1. Pt3In/Re(0001) under −1% strain at 200 °C: RPBE energies in a Boltzmann average over cells with 0 to 3 CO θ_CO 0.00 ML
2. Lu2HfO5 (space group Imm2): r2SCAN static dielectric constant 14.5
3. WC electrode on a bilayer dielectric of 2.2-nm-thick HfO2 and 0.75-nm-thick SiO2 with 1 carbon and 2 nitrogen atoms in the oxygen plane: drift-diffusion with the PBEsol/HSE06 barrier gate-source threshold voltage 0.182 V, 2D carrier density in the channel 7.13 10¹²/cm²
4. Na3WO4Cl (space group P21): r2SCAN calculated Eg 5.28 eV